Compound, Symmetry, System, Method, Remark, Result
TiWSi₄, Amm2, -, MACE-MPA-0 (machine-learned potential), doubtful: it relaxed to a cell whose proportions differ from the given one's by over 8%, shear modulus (Hill average) 71.94 GPa; Young's modulus (Hill average) 184.5 GPa
ordered Cd₀.₅Zn₀.₅S, P3m1, -4.5% biaxial strain in the (0001) plane, GGA-PBE, -, "energy relative to the unstrained cell 32.84 meV/atom; mean in-plane stress, positive in tension -5.317 GPa"